Simulation summary

Within r2SCAN, Sc2GaC (P63/mmc) is found to have an electrons per atom (filled shells, Sc 3d) of 1.7, an electrons per atom (filled shells, Ga 4s) of 1.4, a band centre from the Fermi level (filled shells, Ga 4s) of -5.28 eV, an electrons per atom (filled shells, Ga 4p) of 2.3, a band centre from the Fermi level (filled shells, Ga 4p) of -1.45 eV and an electrons per atom (filled shells, C 2p) of 3.5.